Q: What does GGA-PBEsol give for a 3-atom Re cluster on Rh(111) (unreacted with the surface) (remark: the same calculation in r2SCAN+rVV10 missed its lab check)?
A: The energy of the heaped or upright form relative to the flat-lying form is 2.20 eV.

Q: What does optB88-vdW//rev-vdW-DF2 give for loss of SiH3 from adsorbed SiH3CH3, giving CH3* and SiH3*, on Si-terminated TaSi2(10-12) already carrying 3.9 N(CH3)2 per nm² (in-plane cell area 1.53 nm²) (remark: the same calculation in rev-vdW-DF2 missed its lab check on clean surfaces' barriers; an adsorbed state may be short-lived; the layer rearranges into a higher form than its reference, and a lower one may exist; only an estimate, as no saddle converged)?
A: The ETS − EIS, with the adsorbed reactant as initial state is 2.63 eV.

Q: What does ωB97M-V/SMD//B3LYP-D4 with no outer waters give for [Mg(C2H3O2)(OH)(H2O)4] (solvent: water) (octahedral, singlet, ligand bound by 1 carboxyl O; ligand, in any protonation state: acetate)?
A: The partial charge on Mg from IAO population analysis is 1.64 e, the summed intrinsic-atomic-orbital charge over the acetate ligand is -0.83 e, the mean q_IAO per H₂O ligand is 0.02 e, the sum of IAO atomic charges over the OH ligand is -0.90 e and the highest IAO charge on any H atom is 0.428 e.

Q: What does r2SCAN with half a core hole give for an O atom (neighbours In at 2.05 Å (which has 6 O), In at 2.08 Å (6 O), In at 2.15 Å (6 O), Zn at 2.49 Å (5 O)) in amorphous multicomponent oxide with In, Ga and Zn cations in a mole ratio of 1:1:2 (quenched structure 5, no defects, broadening of 1 eV, energy axis shifted so the ZnO peak matches experiment) (remark: not checked against measurements; a learned potential made the glass)?
A: The O K-edge absorption cross section at the 1st of 3 peaks is 0.97 Mb, the oxygen K-edge photoabsorption cross section at peak 2 of 3 is 1.11 Mb and the photoabsorption cross-section σ at the 3rd of 3 O K-edge peaks is 0.84 Mb.

Task: estimate the rev-vdW-DF2 result for the elementary step SiCl3N(C(CH3)(NCH3))(CH3)* → Cl* + SiCl2N(C(CH3)(NCH3))(CH3)* on Ni/Si-terminated NiSi(010), axis setting b < a < c (remark: this method missed its lab check; the saddle is mainly another motion than the bond's breaking).
Answer: apparent activation energy relative to the gas-phase reactant -1.08 eV

Q: What does HSE give for substitutional iridium on the zinc site (Ir_Zn) in Zn4SeS3 in P-43m (ordered alloy) (remark: spin-orbit coupling matters here, and is left out; less sure for a partly filled d or f shell; a charge may not be stable; the host's gap may be too narrow)?
A: The ε(+2/+1) − Ev is 0.30 eV, the Ec − ε(+2/+1) is 2.74 eV, the ε(-1/-2) − Ev is 2.96 eV and the Ec − ε(-1/-2) is 0.08 eV.

Q: What does ωB97M-V//ωB97X-D3(BJ) give for the gas-phase dissociation SbCl2(NEtMe) → SbCl(NEtMe) + Cl (remark: not checked against measurements)?
A: The bond dissociation energy at 0 K is 3.49 eV.

Q: What does r2SCAN on r2SCAN+rVV10 geometries give for a Ti atom (in C6H15O3Ti; bonded to 3 O, and to 2 O of the surface) of the adsorbed product of the step O-Ti(OiPr)3* + H2O → O-Ti(OH)(OiPr)2* + iPrOH (earlier: Ti(OiPr)4 binds at O-H and loses OiPr as iPrOH) on hydroxylated monoclinic HfO2 (-111) facet with 2.3 terminal OH and 2.3 μ-OH groups per nm² (coverage = 0.76/nm2) (remark: the product may have lower forms)?
A: The ground-state partial charge on Ti from Bader analysis is 2.25 e, the q_Bader(Ti) with the core hole (hole charge included) is 2.04 e and the screening electrons gained by the adsorbate with the core hole (Bader count, which overstates charge transfer) is 0.56.

Q: What does rev-vdW-DF2 give for outdiffusion of atomic nitrogen at the silicon/titanium-terminated TiSi(210) surface (axes b < c < a, the most weakly bound atom of an adsorbed layer of 10.3 N atoms/nm² (10 per cell), with the others left on the surface, from its most stable site up to 2.15 Å deep to that on the surface) (remark: not checked against measurements; the layer reconstructs the surface, and other reconstructions may be lower)?
A: The overall energy barrier without zero-point correction is 1.74 eV, the ΔE_ZPE (transition state minus initial state) is -0.02 eV and the kinetic prefactor (300 °C) is 7.1e+12 s⁻¹.

Task: estimate the r2SCAN+rVV10 result for a C atom (in C2H6Al; bonded to 3 H and Al) of reacted AlMe3 (split into C2H6Al (on Ga and O) and CH3 (on Ga)) on pristine (010) facet of β-phase Ga2O3 (coverage = 0.73/nm2) (remark: the surface is metastable, as it has a lower form; other products may be lower).
Answer: minimum bond distance r_min(C–H) 1.09 Å, longest C-H bond distance 1.10 Å, d(C–Al) 1.93 Å and vertical distance above the highest heavy atom of the adsorbate-free surface 2.8 Å

Task: estimate the HSE06 (partly with r2SCAN force constants) + T-matrix and Boltzmann transport result for substitutional zirconium on the aluminum site (Zr_Al) in wurtzite AlN in P6_3mc (charge state -1, 2 unpaired electrons, free-carrier scattering neglected, defect concentration 1 × 10²⁰ cm⁻³, directionally averaged) (remark: the same calculation in r2SCAN missed its lab check on dopants that give free carriers; the defect's scattering is probably a little low; leaves out scattering by the defect's spin or reorientation; from a small supercell, whose images affect the defect strongly).
Answer: reduction in lattice thermal conductivity at 300 K 66 % and increase in thermal resistivity at 300 K 5.8 m K/kW

Q: What does r²SCAN give for an In atom (bonded to 6 O; 3.43 Å from the defect) at interstitial H (charge -1; as a hydroxyl; nearest metals Ga at 2.4 Å, Ga at 2.6 Å, Ga at 2.6 Å, In at 2.7 Å and In at 3.4 Å) in amorphous In-Ga oxide (In:Ga = 1:1) (remark: such values missed their lab check, which had only other elements; a learned potential made the glass; metals trap two of the electrons, and in HSE06 such forms are almost never as stable as charge +1)?
A: The ¹¹⁵In C_Q is 128 MHz and the EFG asymmetry parameter η is 0.88.

Q: What does TASK give for the O interstitial at the SiO2/Si0.5Ge0.5(001) interface (Si0.5Ge0.5 strained to Si) (Si0.5Ge0.5, 1.7 Å from interface 1, bonding to Si: 2 at charge 0, 3 at charge -2) (remark: one site in one model; its depth differs with its charge; the same calculation in HSE06 missed its lab check)?
A: The effective Hubbard correlation energy U of the defect at charge -1 is -4.36 eV.

Q: What does ωB97M-V//r2SCAN+rVV10 give for the reaction AlBr2* + F* + SiBr4(g) → AlBr3* + SiFBr3(g) at a top Al atom (originally bonded to 3 F and 3 O) on surface-fluorinated α-Al2O3(0001), 10.2 F nm⁻² (with surface reconstruction, 1.37 nm² surface cell) (remark: not checked against measurements; a state may be metastable; the surface has many rebuilt forms, and lower ones may exist)?
A: The ΔE_rxn for the ligand-uptake step is 0.09 eV.

Q: What does rev-vdW-DF2 give for the surface reaction NH3* → NH2* + H* on the (0001) face of ruthenium at an initial methylcyclopentadienyl (MeCp) coverage of 1.9 nm⁻² (in-plane cell area 1.59 nm²) (remark: this method missed its lab check on clean surfaces' barriers; any barrier to entering the layer is left out)?
A: The apparent activation energy relative to the gas-phase reactant is 0.20 eV.

Q: What does RPBE//rev-vdW-DF2 give for an adlayer of atomic F on Al-terminated Ni2Al3(10-11) (1.21 nm² cell) (remark: not checked against measurements; the surface itself rearranges)?
A: The adlayer formation energy per adsorbate at 6.6/nm², with gas-phase F2 as the reference state is -4.30 eV, the adlayer formation energy per adsorbate at 8.3/nm², with gas-phase F2 as the reference state is -4.30 eV, the adlayer formation energy per adsorbate at 10.8/nm², with gas-phase F2 as the reference state is -4.25 eV, the adlayer formation energy per adsorbate at 12.4/nm², with gas-phase F2 as the reference state is -4.20 eV and the adlayer formation energy per adsorbate at 17.4/nm², with gas-phase F2 as the reference state is -4.06 eV.